Calculated properties

Compound  Symmetry  Functional  Remark  Bulk over shear modulus  Longitudinal sound speed [km/s]  Transverse sound speed [km/s]  Mean sound speed [km/s]  Debye temperature [K]  Minimum lattice thermal conductivity [W/(m K)]
AgLaBaSe2S  Cmcm  r2SCAN+rVV10  -  1.82  3.86  2.18  2.42  239  0.50
Ga2Ni9W  P4/mmm  r²SCAN  metallic, and in good metals electrons carry most of the heat  2.17  5.85  3.12  3.49  464  1.3
defect stannite ZnIn2Se4  I-42m  r2SCAN+rVV10  -  1.93  3.51  1.94  2.16  215  0.46
AlAg2SrSi  Imm2  r²SCAN  metallic, and in good metals electrons carry most of the heat  2.17  4.49  2.40  2.68  288  0.68
Y3GeS2  Immm  r²SCAN  metallic, and in good metals electrons carry most of the heat  1.46  5.74  3.44  3.80  400  0.87
RbZnO  Immm  r2SCAN+rVV10  -  3.20  3.43  1.61  1.81  186  0.44
SnLaCa2O  P4/mmm  r²SCAN  metallic, and in good metals electrons carry most of the heat  1.62  4.88  2.84  3.15  326  0.71
IrBa2N2  I4/mmm  r²SCAN  metallic, and in good metals electrons carry most of the heat  2.16  3.74  2.00  2.24  236  0.54
SrCa2WO6  R3  r²SCAN  -  2.33  5.78  3.02  3.38  415  1.1
VO(AsO4)  P21/c  r²SCAN  -  1.09  5.04  3.24  3.55  460  1.2
FeNi4Cu3  I4/mmm  r²SCAN  metallic, and in good metals electrons carry most of the heat  2.53  5.69  2.89  3.24  434  1.3
Zr2Mn3Si  P63/mmc  r²SCAN  metallic, and in good metals electrons carry most of the heat  1.03  5.57  3.62  3.97  467  1.1